r²SCAN+rVV10 run on hydrogen-passivated Si(100)-2×1 surface with one hydrogen atom on each dimer atom, etch step F2(g) → F (on a further Si and a further Si) + F (on the site's neighbour Si), with the surface's Si-Si parted (the first reaction of F2 near the Si-Si back bond of (*Si)2(*SiH)SiH; biaxially strained by +2%), lateral cell size: 1.23 nm² finished: out-of-plane dipole change per cell with the reaction products still adsorbed (relative to the surface before reaction, positive outwards) = -0.03 e Å